Calculated properties

formula; space group; method; remark; mixing energy relative to Al2GaP3 and Al2GaN3 in the Immm structure [meV atom⁻¹]
Al4Ga2PN5; C2, monoclinic; rMS-RPBEl; doubtful: it includes the strain energy of another functional's geometry; 216.6